* monoclinic HfO2(001) hydroxylated to 7.6 bridged OH groups/nm², surface O atom (bonded to H and 2 Hf, and to Al of the adsorbate; 0.1 Å above the adsorbate-free surface's top heavy atom) beside the adsorbed product of the step O-H* + AlCl3 → O-AlCl2* + HCl, coverage 0.95 per nm²: HSE06 ΔSCF on r2SCAN+rVV10 geometries (remark: its lab check passed, but had no case like this; the product may have lower forms) core-level O 1s binding energy (from the vacuum level of the adsorbate-free surface, calibrated to one measured line) 537.44 eV, core-level O 1s binding-energy shift (relative to the substrate's own line) 2.13 eV
* α-cristobalite SiO2(101) slab with single (Q3) silanols at a coverage of 4.9 nm⁻², surface O atom (bonded to Si, and to Zr of the adsorbate; 0.2 Å below the adsorbate-free surface's top heavy atom) beside the adsorbed product of the step O-Zr(C5H5)(NMe2)2* + O3 → O-Zr(NMe2)2(C5H5O3)* (earlier: ZrCp(NMe2)3 binds at O-H and loses NMe2 as HNMe2), coverage 0.61 per nm²: HSE06 ΔSCF on r2SCAN+rVV10 geometries (remark: its lab check passed, but had no case like this; the product may have lower forms) core-level O 1s binding energy (from the vacuum level of the adsorbate-free surface, calibrated to one measured line) 536.34 eV, core-level O 1s binding-energy shift (relative to the substrate's own line) -1.61 eV
* hydroxylated monoclinic ZrO2(-111), with 4.5 bridging OH per nm², surface O atom (bonded to H and Zr, and to Hf of the adsorbate; 0.2 Å above the adsorbate-free surface's top heavy atom) beside intact adsorbed Hf(MeCp)2Me(OMe), coverage 0.75 per nm²: r2SCAN ΔSCF on r2SCAN+rVV10 geometries (remark: its lab check passed, but had no case like this) core-level O 1s binding energy (from the vacuum level of the adsorbate-free surface, calibrated to one measured line) 535.83 eV, core-level O 1s binding-energy shift (relative to the substrate's own line) 1.16 eV, initial-state part of the O 1s shift (relative to the substrate's own line) 0.37 eV, final-state (screening) part of the O 1s shift (relative to the substrate's own line) 0.79 eV
* Ru(0001), with a quarter layer of O in hcp hollows (2×2), surface O atom (bonded to 3 Ru, and to Al of the adsorbate; 0.1 Å above the adsorbate-free surface's top heavy atom) beside intact adsorbed AlMeCl2, coverage 0.99 per nm²: r2SCAN ΔSCF on r2SCAN+rVV10 geometries (remark: its lab check passed, but had no case like this) core-level O 1s binding energy (from the Fermi level, calibrated to one measured line) 530.79 eV
* adsorbate-free Co (0001) facet, O atom (bonded to O, and to Co of the surface; one of 2 alike) of intact adsorbed O3, coverage 1.19 per nm²: PBEsol ΔSCF on r2SCAN+rVV10 geometries (remark: at best metastable, as a reacted form is lower) core-level O 1s binding energy (from the Fermi level, calibrated to one measured line) 530.81 eV
* hydroxyl-covered wurtzite-type ZnO(0001) bearing 5.6 bridge-bonded OH groups per square nanometer, O atom (in C2H3O2; bonded to C, and to Zn of the surface; one of 2 alike) of the adsorbed product of the step OH* + AcOH → OAc* + H2O, coverage 0.92 per nm²: HSE06 ΔSCF on r2SCAN+rVV10 geometries (remark: the slab has an unscreened polarization field; the slab's own field lowers the top's lines by roughly 0.2 eV against the substrate's; the product may have lower forms) core-level O 1s binding energy (from the vacuum level of the adsorbate-free surface, calibrated to one measured line) 535.03 eV, core-level O 1s binding-energy shift (relative to the substrate's own line) 1.92 eV
* hydroxylated α-Al2O3(0001), with 15.3 bridging OH per nm², surface O atom (bonded to H and 2 Al, and to Al of the adsorbate; donating 2 H bonds to O; 0.1 Å above the adsorbate-free surface's top heavy atom) beside intact adsorbed AlH3(NMe3), coverage 0.73 per nm²: HSE06 ΔSCF on r2SCAN+rVV10 geometries (remark: its lab check passed, but had no case like this) core-level O 1s binding energy (from the vacuum level of the adsorbate-free surface, calibrated to one measured line) 536.12 eV, core-level O 1s binding-energy shift (relative to the substrate's own line) 1.96 eV
* hydroxylated anatase TiO2(001), with 4.7 terminal OH per nm², O atom (in C4H10AlO; bonded to C and Al; accepting an H bond from O) of the adsorbed product of the step O-H* + AlMe2(OiPr) → O-AlMe(OiPr)* + CH4, coverage 0.78 per nm²: PBEsol ΔSCF on r2SCAN+rVV10 geometries (remark: its lab check passed, but had no case like this; the real surface's full reconstruction is left out; the product may have lower forms) core-level O 1s binding energy (from the vacuum level of the adsorbate-free surface, calibrated to one measured line) 537.00 eV, core-level O 1s binding-energy shift (relative to the substrate's own line) 1.32 eV
* uncovered (111) face of Y2O3 in its bixbyite form, surface O atom (bonded to H and 3 Y; 0.2 Å above the adsorbate-free surface's top heavy atom) beside reacted EtSH (split into C2H5S (on Y) and H (on O)), coverage 0.52 per nm²: PBEsol ΔSCF on r2SCAN+rVV10 geometries (remark: its lab check passed, but had no case like this; other products may be lower) core-level O 1s binding energy (from the vacuum level of the adsorbate-free surface, calibrated to one measured line) 536.46 eV, core-level O 1s binding-energy shift (relative to the substrate's own line) 2.42 eV
* bare Mo(110), O atom (bonded to C, and to Mo of the surface) of intact adsorbed Cr(CO)6, coverage 0.89 per nm²: RPBE ΔSCF on r2SCAN+rVV10 geometries (remark: its lab check passed, but had no case like this) core-level O 1s binding energy (from the Fermi level, calibrated to one measured line) 530.58 eV
* a-Ta2O5 with OH coverage of 4.7 nm⁻², surface O atom (bonded to H and Ta, and to Ti of the adsorbate; donating an H bond to O; 1.1 Å below the adsorbate-free surface's top heavy atom) beside the adsorbed product of the step O-H* + Ti(OiPr)4 → O-Ti(OiPr)3* + iPrOH, coverage 0.79 per nm²: PBEsol ΔSCF on r2SCAN+rVV10 geometries (remark: its lab check passed, but had no case like this; one small patch, and a learned potential made the glass; the surface is metastable, as it has a lower form; the product may have lower forms) core-level O 1s binding energy (from the vacuum level of the adsorbate-free surface, calibrated to one measured line) 535.98 eV, core-level O 1s binding-energy shift (relative to the substrate's own line) 0.63 eV
* (2×2)-O_fcc/Ir(111) at θ_O = 0.25, surface O atom (bonded to Ir, and to C of the adsorbate; 0.8 Å above the adsorbate-free surface's top heavy atom) beside intact adsorbed C2H2, coverage 0.98 per nm²: RPBE ΔSCF on r2SCAN+rVV10 geometries (remark: a bond of the surface opens) core-level O 1s binding energy (from the Fermi level, calibrated to one measured line) 531.03 eV
* MgO(111) after surface hydroxylation, with 13.1 OH/nm² in bridging positions, surface O atom (bonded to H and 3 Mg, and to Zr of the adsorbate; donating an H bond to Cl; 0.2 Å above the adsorbate-free surface's top heavy atom; one of 3 alike) beside intact adsorbed ZrCl4, coverage 1.09 per nm²: HSE06 ΔSCF on r2SCAN+rVV10 geometries (remark: its lab check passed, but had no case like this) core-level O 1s binding energy (from the vacuum level of the adsorbate-free surface, calibrated to one measured line) 534.24 eV, core-level O 1s binding-energy shift (relative to the substrate's own line) 2.15 eV
* bare GaAs(110), O atom (bonded to C, and to Ga of the surface) of intact adsorbed hexafluoroacetylacetone (enol), coverage 0.74 per nm²: r2SCAN ΔSCF on r2SCAN+rVV10 geometries (remark: its lab check passed, but had no case like this) core-level O 1s binding energy (from the vacuum level of the adsorbate-free surface, calibrated to one measured line) 536.17 eV
* (100)-oriented Si0.5Ge0.5 with a bare surface (tilted dimers, p(2×2) superstructure), O atom (in OH; bonded to H, and to Si and Ge of the surface) of reacted H2O2 (split into OH (on Ge and Si) and OH (on Si)), coverage 0.82 per nm²: r2SCAN ΔSCF on r2SCAN+rVV10 geometries (remark: one random arrangement of the alloy; other products may be lower) core-level O 1s binding energy (from the vacuum level of the adsorbate-free surface, calibrated to one measured line) 538.12 eV
* hydroxylated (0001) slab of hexagonal La2O3 (OH coverage: 10.0 nm⁻²), surface O atom (bonded to H and La, and to Al of the adsorbate; donating an H bond to O; 0.4 Å above the adsorbate-free surface's top heavy atom) beside the adsorbed product of the step O-H* + O-AlEt2* → (O)2AlEt* + C2H6 (earlier: AlEt3 monomer binds at O-H and loses Et as C2H6), coverage 0.83 per nm²: HSE06 ΔSCF on r2SCAN+rVV10 geometries (remark: its lab check passed, but had no case like this; one of several forms of this termination; the surface is metastable, as it has a lower form; the product may have lower forms; a little less sure, as it converged slowly) core-level O 1s binding energy (from the vacuum level of the adsorbate-free surface, calibrated to one measured line) 534.65 eV
* adsorbate-free β-Si3N4(0001), O atom (in C12H9Co2O6; bonded to C; one of 3 alike) of reacted dicobalt hexacarbonyl tert-butylacetylene (split into C12H9Co2O6 (on N and Si) and H (on N)), coverage 0.67 per nm²: PBEsol ΔSCF on r2SCAN+rVV10 geometries (remark: its lab check passed, but had no case like this; the surface is metastable, as it has a lower form; other products may be lower; less sure, as electrons probably drifted into a level that the hole pulls down) core-level O 1s binding energy (from the vacuum level of the adsorbate-free surface, calibrated to one measured line) 538.45 eV
* clean GaN(10-10), O atom (bonded to C; O-C 1.17 Å; one of 3 alike) of intact adsorbed W(CO)6, coverage 1.01 per nm²: HSE06 ΔSCF on r2SCAN+rVV10 geometries (remark: its lab check passed, but had no case like this; at best metastable, as a reacted form is lower) core-level O 1s binding energy (from the vacuum level of the adsorbate-free surface, calibrated to one measured line) 538.48 eV
* adsorbate-free β-Ga2O3(010), surface O atom (bonded to 2 Ga, and to Si of the adsorbate; level with the adsorbate-free surface's top heavy atom; one of 2 alike) beside reacted SiH2Cl2 (split into SiH2 (on O) and 2 × Cl (on Ga)), coverage 0.73 per nm²: PBEsol ΔSCF on r2SCAN+rVV10 geometries (remark: its lab check passed, but had no case like this; the surface is metastable, as it has a lower form; other products may be lower) core-level O 1s binding energy (from the vacuum level of the adsorbate-free surface, calibrated to one measured line) 537.82 eV, core-level O 1s binding-energy shift (relative to the substrate's own line) 1.40 eV
* adsorbate-free Cu (111) facet, O atom (bonded to C and Sn, and to Cu of the surface; one of 2 alike) of intact adsorbed Sn(OMe)4, coverage 1.14 per nm²: r2SCAN ΔSCF on r2SCAN+rVV10 geometries (remark: its lab check passed, but had no case like this; partly dissociated, with a bond stretched by over 18%) core-level O 1s binding energy (from the Fermi level, calibrated to one measured line) 530.44 eV
* dimerized Si(100) (2×1) fully covered by OH/H pairs, one per dimer, with the OH groups in line along one side of the row, surface O atom (bonded to H and Si, and to Ti of the adsorbate; donating an H bond to O; 0.1 Å above the adsorbate-free surface's top heavy atom) beside intact adsorbed TiI4, coverage 0.85 per nm²: HSE06 ΔSCF on r2SCAN+rVV10 geometries (remark: its lab check passed, but had no case like this; the surface is metastable, as it has a lower form) core-level O 1s binding energy (from the vacuum level of the adsorbate-free surface, calibrated to one measured line) 537.01 eV
* amorphous InGaZnO4 with 6.9 OH per nm², O atom (in C4H11O3Si; bonded to H and Si; accepting an H bond from O, donating an H bond to O) of the adsorbed product of the step O-Si(OEt)3* + H2O → O-Si(OH)(OEt)2* + EtOH (earlier: Si(OEt)4 binds at O-H and loses OEt as EtOH), coverage 0.86 per nm²: PBEsol ΔSCF on r2SCAN+rVV10 geometries (remark: its lab check passed, but had no case like this; one small patch, and a learned potential made the glass; the surface is metastable, as it has a lower form; the product may have lower forms) core-level O 1s binding energy (from the vacuum level of the adsorbate-free surface, calibrated to one measured line) 536.36 eV, core-level O 1s binding-energy shift (relative to the substrate's own line) 1.71 eV
* orthorhombic Hf0.5Zr0.5O2 between W(001) electrodes, O atom (bonded to 1 Hf at 2.06 Å, 2 Zr at 2.20 to 2.21 Å and 1 La at 2.59 Å; bonded to the added La; 3.7 Å into the orthorhombic Hf0.5Zr0.5O2 from the electrode's outer plane that the polarization points towards) at La on Hf's site (2.4 Å into the orthorhombic Hf0.5Zr0.5O2 from the electrode's outer plane that the polarization points towards) in a stack: r2SCAN ΔSCF (remark: atoms' shifts narrowly missed their lab check; one small model of the interface; the oxide's binding energies are probably too high) core-level O 1s binding energy (from the Fermi level, calibrated to one measured line) 531.00 eV
* non-crystalline Si2N2O with 1.7 NH2, 3.4 OH and 3.4 NH terminations per nm², O atom (bonded to C and Hf; accepting an H bond from N; one of 4 alike) of intact adsorbed Hf(OMe)4, coverage 0.85 per nm²: HSE06 ΔSCF on r2SCAN+rVV10 geometries (remark: its lab check passed, but had no case like this; one small patch, and a learned potential made the glass; the surface is metastable, as it has a lower form) core-level O 1s binding energy (from the vacuum level of the adsorbate-free surface, calibrated to one measured line) 536.23 eV, core-level O 1s binding-energy shift (relative to the substrate's own line) -0.09 eV